The reaction Ru(EtCp)2 → Ru(EtCp)* + EtCp* (Ru(EtCp)2 = bis(ethylcyclopentadienyl)ruthenium) on bare Ta(110) (1.23 nm² cell, gas at 10 Pa) was studied in transition-state theory on r²SCAN+rVV10 (remark: this method missed its lab check on sticking probabilities; a higher saddle may lie on the way; the adsorbed molecule has a nearly broken bond), where its log10 of the site-normalized net reaction rate in s⁻¹ at 150 °C, with competing channels neglected equals 3.7, its log10 of the site-normalized net reaction rate in s⁻¹ at 250 °C, with competing channels neglected equals 4.1, its log10 of the site-normalized net reaction rate in s⁻¹ at 350 °C, with competing channels neglected equals 4.1 and its log10 of the site-normalized net reaction rate in s⁻¹ at 450 °C, with competing channels neglected equals 4.1.